Th2FeSnN2As2 [P-4m2] was studied in r2SCAN meta-GGA, where its E_f equals -1.1 eV atom⁻¹.

Within vdW-DF-C09, Mo2PbCaO8 [I-4, No. 82] (remark: doubtful: it includes the strain energy of another functional's geometry) is found to have an E_f of -2.4 eV atom⁻¹.

Within SCAN, C5H12S4 [I-4] (remark: doubtful: it includes the strain energy of another functional's geometry) is found to have an E_f of -0.1 eV atom⁻¹.

Within LAK, RhPd4Zn5 [P4/mmm] (remark: doubtful: it includes the strain energy of another functional's geometry) is found to have an E_f of -0.5 eV atom⁻¹.